DD-r2SCAN run on β-Si3N4, Si antisite on the N site, N site, CN = 3 (Si), d_avg = 1.73 Å, M = 1 μB (q = 0), 0 μB (q = -1), metastable at q = -1 (remark: one charge is never the lowest (negative U)) finished: mass-weighted structural difference ΔQ = (Σ m_i ΔR_i²)^½ between charge states 0 and -1 = 0.93 amu^½ Å, maximum ionic displacement between the 0 and -1 charge states = 0.13 Å
PBE0-D3(BJ)//ωB97X-D3(BJ) run on gas-phase dissociative electron attachment e⁻ + Ir(Me-amd)(CO) → Ir(CO)⁻ + Me-amd, Me-amd: N,N'-dimethylacetamidinato (remark: not checked against measurements) finished: 0 K thermochemical threshold energy = 2.32 eV
optB88-vdW//rev-vdW-DF2 run on CH3NH* on Co/Si-terminated CoSi2(110) (remark: the same calculation in rev-vdW-DF2 missed its lab check) finished: formation energy taking CH4(g), NH3(g) and H2(g) as reference states = -0.31 eV
ωB97M-V//r2SCAN+rVV10 run on a-Al2O3 (7.2 OH/nm²), dicarbonyl(methylcyclopentadienyl)(nitrosyl)molybdenum adsorbed on a full inhibitor layer of (dimethylamino)trimethylsilane (bound by SiMe3(NMe2) + H* → SiC3H9* + C2H7N; 2.7 per nm²), cell footprint 1.11 nm² (remark: not checked against measurements; one patch of a glass that a learned potential made; the slab has a lower form) finished: non-dissociative adsorption energy (negative if bound) = -0.86 eV
PBEsol run on individual copper adatom on a two-monolayer pseudomorphic silver film on Mo(110) (remark: the same calculation in r2SCAN+rVV10 missed its lab check on metal adatoms; the added element's arrangement is assumed) finished: E_ads (vs. isolated atom, negative = bound) = -3.031 eV
r²SCAN run on cuprite Cu2O, F interstitial finished: Q_Bader(F), q = -1 = -0.81 e
r²SCAN run on a Si dangling bond (backed by two O and one Si) near the interface of SiO2 on Si0.75Ge0.25(110) strained to Si, 1.4 Å into the amorphous SiO2 from interface 1, total charge 0, reaction: Si• + H2O → Si-OH + H (remark: one path at one site in one model; the released atom ends up bonded, not free; an end point may not be fully relaxed; more than one step, with one saddle converged; the path dips below its start; only H's modes are counted; not checked against measurements) finished: ZPE correction to the forward barrier (H) = -0.227 eV, zero-point energy correction to the forward activation energy, with deuterium = -0.160 eV, zero-point shift of the backward barrier, protium = -0.054 eV, ZPE correction to the reverse activation energy (D) = -0.038 eV, change in reaction energy due to zero-point energy, for hydrogen = -0.172 eV, ZPE correction to the reaction energy (D) = -0.122 eV
DD-r2SCAN run on low quartz (SiO2), substitutional Bi on the Si site, most stable geometry for each charge state (remark: a doubtful state; not checked against measurements) finished: relaxation volume ΔV_rel of the -1 charge state, Fermi energy at the valence band edge = 33.8 Å³, relaxation volume at charge -1, Fermi level at the bottom of the conduction band = 13.2 Å³, change in formation energy per unit tensile biaxial strain in the (001) plane for charge state -1 with the Fermi level at the valence band maximum = -162 meV/%, minimum ∂E_form/∂ε over orientations, uniaxial tension along [100] with lateral relaxation, charge state -1, Fermi level at E_v = -95 meV/%, max. dE_f/dε over orientations (uniaxial stress ∥ [100], tensile ε > 0, q = -1, E_F = E_VBM) = -17 meV/%
r²SCAN run on a-InGaZnO (In:Ga:Zn = 2:1:3), Ga atom (bonded to 4 O at 1.79 to 1.93 Å), pristine, quenched model 2 (remark: such values missed their lab check; a learned potential made the glass) finished: ⁷¹Ga quadrupole coupling C_Q (eQV_zz/h) = 18.3 MHz, asymmetry η_Q of the quadrupole coupling tensor = 0.67
PBEsol on r2SCAN geometries run on ZnSe (space group F-43m), (111) intrinsic stacking fault, 2% biaxial tensile strain in the plane finished: −eΔφ across the fault, going toward the cation face (φ = electrostatic potential) = 0.027 eV
LAK on r2SCAN geometries run on a-InGaZnO (In:Ga:Zn = 4:1:1), O atom (bonded to 3 In and 1 Zn; 3.05 Å from the defect) at an O vacancy holding one H (charge -1; as H on metal; the missing O was bonded to 3 In and 1 Ga; nearest metals In at 1.6 Å, In at 1.7 Å, In at 2.5 Å, In at 3.3 Å and In at 3.4 Å) (remark: such values missed their lab check; a learned potential made the glass; it may ionize in a larger cell; metals trap two of the electrons, and in HSE06 such forms are almost never as stable as charge +1) finished: oxygen-17 quadrupolar coupling C_Q = -2.20 MHz
LAK on r2SCAN geometries run on amorphous In-Ga-Zn oxide (In:Ga:Zn = 2:3:1), O atom (bonded to 1 In and 3 Ga; 3.35 Å from the defect) at interstitial H (charge +1; as a hydroxyl; nearest metals Ga at 2.4 Å, In at 2.4 Å, Zn at 2.5 Å, Ga at 2.6 Å and Ga at 2.9 Å) (remark: such values missed their lab check; a learned potential made the glass) finished: oxygen-17 quadrupolar coupling C_Q = 3.36 MHz
r2SCAN+rVV10 run on amorphous SiO2 (OH/Si = 1/6, modeled as Si36O75H6), reaction Si-OH + H2 → Si-H + H2O of one molecule with one Si-OH bond, at one 1.61 Å bond picked as typical, with the attacked Si bonded to 4 O, and the leaving O to 1 H and 1 Si at an angle of 127° to the bond, with the molecule beside it, before it reacts (remark: the glass is a bond-switching model) finished: Bader effective charge of the Si being attacked = 3.26 e, Bader charge on the leaving O atom = -1.48 e, Bader charge of the molecule's attacking hydrogen = 0.02 e, net Bader charge on the transferring H = -0.01 e
r²SCAN run on a-InGaZnO4 (low density, 4.75 g/cc), In atom (with a share of the trapped electrons; neighbours O at 2.15, 2.18 and 2.19 Å; nearest metal Ga at 2.77 Å; 1.6 Å from the defect) at an O vacancy (charge 0; the missing O was bonded to 1 In and 1 Ga; nearest metals In at 1.6 Å, Ga at 1.6 Å, In at 3.2 Å, Zn at 3.6 Å and Ga at 3.8 Å) (remark: not checked against measurements; a learned potential made the glass; with the core hole its sign may differ) finished: initial-state contribution to the In 1s binding energy shift from the average over In atoms in the defect-free film = 0.66 eV, In 1s binding energy shift in the initial-state approximation, relative to the same atom without the defect = 0.50 eV
rev-vdW-DF2 run on H2 surface species on a Mo3Si(110) slab with silicon termination finished: nearest surface Mo distance from adsorbate H = 1.91 Å, H-H bond length of the adsorbed species = 0.84 Å
LAK + Landauer transport run on W occupying Ti sites at the (011) twin plane in C54 TiSi2, 3.53 solute atoms per nm², axes named a < b < c (remark: the same calculation in r2SCAN missed its lab check on pure metals' clean boundaries; the solute hardly binds there; the solute's site lies off the boundary plane; may not be converged) finished: solute-induced increase in specific grain boundary resistance = 0.579 fΩ m², RA product = 1.39 fΩ m², mean reflection coefficient for electrons = 46.1 %, conductance per area from the Landauer formula = 0.3313 ×10¹⁵ S/m²
PBE0-D3(BJ)//ωB97X-D3(BJ) run on the gas-phase dissociative ionization e⁻ + NbCl5(AsH3) → NbCl5 + AsH3⁺ + 2 e⁻ (remark: not checked against measurements) finished: 0 K thermochemical threshold energy = 10.17 eV
ωB97X-D3(BJ) run on gaseous ZnEtF⁺, doublet, cation of: ethylfluorozinc finished: energy of zero-point vibrations = 1.729 eV
CCSD(T)//ωB97X-D3(BJ) run on gas-phase DEA reaction GaFBr + e⁻ → GaF + Br⁻ (remark: not checked against measurements) finished: 0 K thermochemical threshold energy = -2.00 eV
rev-vdW-DF2 run on an adlayer of CHC on Al-terminated θ-CuAl2(001), 1.46 nm² cell (remark: the surface itself rearranges; the thin slab's top layer has slid) finished: electron work function at a surface coverage of 5.5 nm⁻² = 3.76 eV, q_Bader per adsorbate (average, 5.5 nm⁻²) = -2.86 e
r²SCAN run on LuTe3 (space group Cmcm), r2SCAN-relaxed structure, a < c < b (remark: without dispersion, so weakly bound layers or chains may lie too far apart) finished: ⟨v_F⟩ = 15.4 ×10⁵ m/s
scalar-relativistic MP2 run on an isolated pair of neutral Sr and Pb atoms, lowest electronic state found, head-on collision, by centre-of-mass energy (remark: not checked against measurements; lacks spin-orbit coupling, which matters here) finished: minimum interatomic separation R_min in a collision at 1 eV = 2.465 Å, minimum interatomic separation R_min in a collision at 3 eV = 2.255 Å, minimum interatomic separation R_min in a collision at 10 eV = 1.911 Å, minimum interatomic separation R_min in a collision at 30 eV = 1.596 Å, minimum interatomic separation R_min in a collision at 100 eV = 1.262 Å
BEEF-vdW on rescaled rev-vdW-DF2 geometries run on Ge_Mo defect at a depth of 2.3 Å in Mo/Si-terminated tetragonal MoSi2(110) (remark: the same calculation in rev-vdW-DF2 missed its lab check on pure metals; metastable, as a structure with a displaced host atom lies lower) finished: E_sub (Ge replacing Mo, solid Ge and Mo as references) = 4.15 eV, segregation energy relative to the equivalent site 4.6 Å below the surface (negative if this site is favored) = -0.93 eV
r2SCAN+rVV10 run on wurtzite Al0.67Sc0.33N doped with Be on 12.5% of cation sites and charge-compensated by vacancies on 4.17% of the N sites, cell and ions relaxed to zero stress, single Al26Sc16Be6N46 SQS cell (remark: not checked against measurements) finished: lattice constant a = 3.272 Å, c-axis length = 4.854 Å
CCSD(T)//PBE0-D3(BJ) run on the gas-phase reaction [Cd(OEt)2]2 → 2 Cd(OEt)2 (remark: not checked against measurements) finished: reaction enthalpy for dissociation at 298 K = 160.1 kJ/mol
r2SCAN on r2SCAN+rVV10 geometries run on clean h-La2O3(0001) surface, N atom (in C6H18HfN3; bonded to 2 C and Hf; one of 2 alike) of the adsorbed product of the step Hf(NMe2)4 → Hf(NMe2)3* + NMe2*, surface coverage 0.83 nm⁻² (remark: the product may have lower forms) finished: ground-state Bader charge of N = -1.29 e, highest minus lowest initial-state N 1s core-level shift (CLS) among like atoms = 0.26 eV
detailed balance with unit sticking on RPBE//rev-vdW-DF2 run on MeCpH adsorbed on Rh(111), MeCpH: 1-methylcyclopentadiene (remark: the same calculation in rev-vdW-DF2 missed its lab check on binding energies) finished: log10 of the thermal desorption rate constant k_des in s⁻¹ at 200 °C = 11.9, log10 of the thermal desorption rate constant k_des in s⁻¹ at 300 °C = 13.1, log10 of the thermal desorption rate constant k_des in s⁻¹ at 400 °C = 13.8
HSE06+rVV10 on r2SCAN+rVV10 geometries run on single Li atom on unsupported 1H-phase MoTe2 monolayer with one Mo atom removed (remark: not checked against measurements; a trap on the path costs more to leave; assumes that the spin changes freely; leaving the opening costs more) finished: ΔE‡ for passage through the sheet, relative to the landing site = 0.43 eV
r2SCAN-D4//ωB97X-D3(BJ) run on gaseous BH2(OEt), name: ethoxyborane (remark: not checked against measurements) finished: ionization energy without geometry relaxation = 10.66 eV, first adiabatic ionization energy = 9.70 eV
RPBE//rev-vdW-DF2 run on reaction 6 Al(CH3CH(CH2)CH3)3(g) + Ru(chd)(CO)3(g) → RuAl6(s) + C6H6(g) + 9 CH3CH(CH3)CH3(g) + 9 CH3C(CH2)CH3(g) + 3 CO(g) + H2(g), chd: 1,3-cyclohexadiene (remark: this method missed its lab check, putting depositions too far uphill) finished: reaction energy (electronic) = -3.56 eV, Gibbs free energy of reaction at 200 °C and 1 bar partial pressure of each gas = -15.65 eV, Gibbs free energy of reaction at 300 °C and 1 bar partial pressure of each gas = -17.98 eV, Gibbs free energy of reaction at 400 °C and 1 bar partial pressure of each gas = -20.27 eV
HSE06 run on m-ZrO2, C interstitial, charge +3, spin 1/2, about C1 symmetry, nucleus: O with 1 C at 1.35 Å and 3 Zr at 2.25 to 2.43 Å, 1.35 Å from the atom with the most spin (remark: this charge is never the stable one) finished: principal component of A(¹⁷O) with the smallest absolute value = -8.70 MHz, oxygen-17 hyperfine interaction tensor eigenvalue with the middle absolute value = -9.78 MHz, largest-magnitude principal value of the ¹⁷O hyperfine tensor = -60.3 MHz, core correction A_1c to the ¹⁷O Fermi-contact hyperfine coupling = 12.3 MHz
CCSD(T) with measured sublimation enthalpies and rev-vdW-DF2's formation energy of the solid run on the reaction 13 Al(C2H5)3(g) + 3 TiF4(g) → Ti3Al(s) + 12 Al(C2H5)2F(g) + 15/2 C2H4(g) + 15/2 C2H6(g) finished: reaction enthalpy ΔH at T = 298 K = -2.67 eV